Simulation summary

formula  symmetry  system  functional  E_strain [meV per atom]  uniaxial tensile stress (negative in compression) [GPa]
Ge₅SnSiC₅  Pm  under uniaxial strain of -1% in the [010] direction  MACE-MPA-0 (machine-learned potential)  0.557  -1.263